Simulation summary

hybrid DFT (HSE06) run on β-gallium(III) oxide [C2/m], complex of nitrogen incorporated on the oxygen sublattice and lithium at an interstitial site (N_O–Liᵢ), charge +1, spin 1/2, on the O site with 3 Ga at a mean 1.87 Å, about C1 symmetry, nucleus: O with 3 Ga at 1.84 to 1.96 Å, 2.69 Å from the atom with the most spin finished: isotropic ¹⁷O hyperfine coupling a = -19.7 MHz, axial ¹⁷O hyperfine coupling b (A∥ = a + 2b) = -8.82 MHz, quadrupole coupling eQVzz/h of ¹⁷O = 5.69 MHz, field-gradient asymmetry η = 0.05, net spin on the atom (in its Voronoi cell) = 0.050 electrons, net s spin on the atom (in its PAW sphere) = 0.003 electrons
DD-PBE0 on HSE06 geometries run on alpha-aluminum oxide [R3̄c], complex of calcium incorporated on the aluminum sublattice and nitrogen incorporated on the oxygen sublattice (CaAl–NO), charge +1, spin 1/2, about C1 symmetry, nucleus: O with 4 Al at 1.82 to 2.02 Å, 2.71 Å from the atom with the most spin (remark: this charge is never the stable one) finished: isotropic ¹⁷O hyperfine coupling a = -5.13 MHz, axial ¹⁷O hyperfine coupling b (A∥ = a + 2b) = -3.81 MHz, quadrupole coupling eQVzz/h of ¹⁷O = 2.75 MHz, net spin on the atom (in its Voronoi cell) = 0.021 electrons
PBEsol on HSE06 geometries run on monoclinic hafnia [P2₁/c], complex of niobium incorporated on the hafnium sublattice and fluorine at an interstitial site (Nb_Hf–Fᵢ), charge -2, spin 1, about C1 symmetry, nucleus: O with 3 Hf at 2.14 to 2.25 Å and 1 Nb at 2.19 Å, 2.19 Å from the atom with the most spin finished: isotropic ¹⁷O hyperfine coupling a = 1.38 MHz, axial ¹⁷O hyperfine coupling b (A∥ = a + 2b) = 2.01 MHz, quadrupole coupling eQVzz/h of ¹⁷O = 1.07 MHz, net spin on the atom (in its Voronoi cell) = 0.068 electrons
DD-PBE0 on HSE06 geometries run on monoclinic ZrO2 [P21/c], C on O's site next to Ga on Zr's site, charge +2, spin 1/2, on the O site with 3 Zr at a mean 2.09 Å, about C1 symmetry, nucleus: O with 1 C at 1.34 Å and 2 Zr at 2.10 to 2.40 Å, 1.34 Å from the atom with the most spin finished: isotropic ¹⁷O hyperfine coupling a = -10.2 MHz, axial ¹⁷O hyperfine coupling b (A∥ = a + 2b) = -19.1 MHz, quadrupole coupling eQVzz/h of ¹⁷O = -7.33 MHz, net spin on the atom (in its Voronoi cell) = 0.108 electrons
DD-PBE0 on HSE06 geometries run on ZrSiO4 [I41/amd], F on O's site next to interstitial H, charge -1, spin 1/2, about C1 symmetry, nucleus: O with 1 Si at 1.65 Å and 2 Zr at 2.17 to 2.25 Å, 4.49 Å from the atom with the most spin finished: isotropic ¹⁷O hyperfine coupling a = -6.01 MHz, axial ¹⁷O hyperfine coupling b (A∥ = a + 2b) = -0.35 MHz, net spin on the atom (in its Voronoi cell) = 0.002 electrons
r²SCAN on HSE06 geometries run on ordered Hf₀.₅Zr₀.₅O₂ [Pc], complex of tantalum incorporated on the hafnium sublattice and an oxygen interstitial (Ta_Hf–Oᵢ), polar orthorhombic phase, Hf and Zr in alternate (001) planes, charge -2, spin 1/2, about C1 symmetry, nucleus: O with 1 Ta at 2.03 Å, 1 Hf at 2.12 Å and 1 Zr at 2.18 Å, 2.03 Å from the atom with the most spin (remark: in a test radical the isotropic part was over 25% off the all-electron value) finished: isotropic ¹⁷O hyperfine coupling a = -3.30 MHz, axial ¹⁷O hyperfine coupling b (A∥ = a + 2b) = -4.73 MHz
PBEsol on HSE06 geometries run on alpha-quartz silica, complex of sulfur incorporated on the oxygen sublattice and a vacant oxygen site (SO–VO), charge -1, spin 1/2, about C1 symmetry, nucleus: O with 2 Si at 1.58 to 1.68 Å, 3.8 Å from the atom with the most spin (remark: a lower, rearranged state exists) finished: isotropic ¹⁷O hyperfine coupling a = -99.1 MHz, axial ¹⁷O hyperfine coupling b (A∥ = a + 2b) = -7.23 MHz, quadrupole coupling eQVzz/h of ¹⁷O = -4.95 MHz, net spin on the atom (in its Voronoi cell) = 0.067 electrons